Simulation summary

[r²SCAN+rVV10] freestanding Hf₀.₅Zr₀.₅O₂ membrane with (111) faces and 5 cation layers, derived from the monoclinic P21/c polymorph, interleaved Hf and Zr planes, top and bottom surfaces each with 3 NH₃ adsorbed per 49 Å² cell (remark: the same calculation in HSE06 missed its lab check; sensitive to the arrangement of H; the k-mesh can miss a band edge): E_vac − E_VBM(bulk) averaged over both surfaces = 4.50 eV
[one-shot HSE06 on r²SCAN+rVV10 orbitals and geometries] free-standing rutile (P42/mnm) GeO₂(110) slab with 6 cation layers, 1 Hf_Ge in a bare 2×1 cell of 36 Å², dopants in the innermost layers (remark: not checked against measurements; the k-mesh can miss a band edge): ionization energy of the surface with the higher vacuum level = 9.07 eV, ionisation potential referenced to the lower of the two faces' vacuum levels = 9.04 eV, EA (higher-vacuum-level surface) = 5.70 eV, lower-vacuum-level-side electron affinity = 5.67 eV, theoretical energy gap (counting any surface states) = 3.4 eV
[r²SCAN+rVV10] freestanding HfO₂ membrane with (1̄11) faces and 6 cation layers, derived from the monoclinic P21/c polymorph, 2 H₂O per face per 44 Å² cell, with 2 Al substituting Hf and 1 O vacancy in the same cell, dopants in cation layer 2 (remark: not checked against measurements; sensitive to the arrangement of H; the k-mesh can miss a band edge): ionization potential (IP) at the face nearest the dopants = 6.09 eV, ionization energy (IE) on the side opposite the dopants = 6.48 eV, dopant-side electron affinity = 1.42 eV, electron affinity χ on the far side of the film = 1.81 eV, theoretical energy gap (counting any surface states) = 4.7 eV
[HSE06 on r²SCAN+rVV10 geometries] freestanding (100)-oriented cubic fluorite CeO₂ (Fm-3m) film 4 cation layers thick, clean surface (remark: not checked against measurements; the k-mesh can miss a band edge): E_vac − E_VBM averaged over both surfaces = 7.80 eV, Eea averaged over the two sides = 4.62 eV, theoretical energy gap (counting any surface states) = 3.2 eV